Computed values

We ran LAK on neutral lithium on the bismuth site (Li(Bi)) in rhombohedral LiBiSe2 [R-3m] (pure-element reservoirs, 28-atom supercell) (remark: doubtful: it includes the strain energy of another functional's geometry) and found that its ΔEf is 0.02 eV.